| crystal | case | functional | remark | lowest segregation energy, referenced to a substitutional site in bulk Al (negative values favour segregation) [eV] |
|---|---|---|---|---|
| lead solute at the Σ7 CSL symmetric tilt boundary (321)[-111] in fcc aluminum | A = 1.19 nm² per solute | DFT (PBEsol) | the same calculation in r2SCAN missed its lab check | -0.98 |